Relaxed structures from a DFT study of the etch step (*Si)Si(OH)3 + H2O(g) + H2O(g) → *SiH + H2O(g) + Si(OH)4(g) (H2O breaking the last Si-Si back bond, with a second H2O as the proton's relay; once the site has reacted with 2 H2O) on Si(110), with one H on each top Si atom

They can include metastable forms, forms that only their symmetry keeps from distorting, and reference structures, such as a clean host or a free molecule. Many lattices were held, and may come from another functional. Learned potentials proposed many of the starting structures, and made any amorphous part.

A slab (32 H, 5 O and 60 Si atoms), relaxed in r2SCAN+rVV10 with the first 24 atoms held:
97
Lattice="11.531 0 0 0 10.8715 0 0 0 27.5" pbc="T T F"
H 0 0.874 6
H 3.844 0.874 6
H 7.687 0.874 6
H 1.922 3.203 6
H 5.766 3.203 6
H 9.609 3.203 6
H 0 6.309 6
H 3.844 6.309 6
H 7.687 6.309 6
H 1.922 8.639 6
H 5.766 8.639 6
H 9.609 8.639 6
Si 0 0 7.214
Si 3.844 0 7.214
Si 7.687 0 7.214
Si 1.922 4.077 7.214
Si 5.766 4.077 7.214
Si 9.609 4.077 7.214
Si 0 5.436 7.214
Si 3.844 5.436 7.214
Si 7.687 5.436 7.214
Si 1.922 9.513 7.214
Si 5.766 9.513 7.214
Si 9.609 9.513 7.214
Si 3.859 1.367 9.129
Si 7.677 1.363 9.132
Si 11.519 1.392 9.098
Si 1.932 2.709 9.11
Si 9.588 2.721 9.123
Si 3.859 6.788 9.119
Si 7.678 6.776 9.146
Si 11.529 6.788 9.114
Si 1.924 8.145 9.109
Si 9.604 8.143 9.118
Si 5.773 8.155 9.126
Si 5.768 2.74 9.191
Si 3.855 0.011 11.045
Si 11.517 0.06 11.009
Si 1.936 4.057 11.022
Si 3.85 5.418 11.029
Si 11.522 5.374 10.987
Si 5.78 9.532 11.032
Si 9.626 9.542 10.999
Si 1.899 9.588 10.954
Si 7.701 0.013 11.055
Si 9.59 4.043 11.064
Si 7.682 5.414 11.082
Si 5.767 4.047 11.207
Si 0.002 6.768 12.835
Si 3.77 6.929 12.803
Si 1.833 8.186 12.783
Si 1.95 2.708 12.946
Si 7.701 6.839 12.94
Si 9.646 8.145 12.865
Si 5.755 8.169 12.932
Si 3.828 1.29 13.026
Si 7.714 1.288 13.04
Si 0.001 1.396 12.951
Si 9.592 2.732 13.029
Si 5.774 2.621 13.182
H 5.072 4.973 14.443
Si 3.765 5.624 14.685
Si 1.835 9.393 14.741
Si 1.986 4.132 14.802
Si 0.086 5.478 14.766
Si 9.693 9.448 14.791
Si 0.015 10.852 14.806
Si 9.701 4.161 14.908
Si 5.727 9.449 14.892
Si 3.73 10.708 14.89
Si 7.733 10.682 14.893
Si 8.079 5.851 15.029
Si 5.962 2.884 15.571
H 6.781 5.545 15.675
O 7.536 3.067 15.935
H 8.641 6.926 15.89
H 1.771 8.477 15.922
H 0.107 6.372 15.965
H 3.891 6.406 15.952
H 9.842 8.624 16.024
H 3.335 0.533 16.146
H 0.034 0.793 16.064
O 5.499 1.41 16.099
H 2.029 3.332 16.064
H 5.738 8.501 16.052
H 7.911 0.54 16.175
H 9.963 3.402 16.161
O 5.079 3.832 16.635
H 5.343 4.76 16.668
H 7.748 2.782 16.86
H 5.145 1.37 17.004
H 4.768 2.941 18.174
H 8.083 1.259 18.394
O 7.774 2.165 18.497
O 4.926 2.141 18.718
H 6.847 2.083 18.782
H 4.158 2.023 19.283
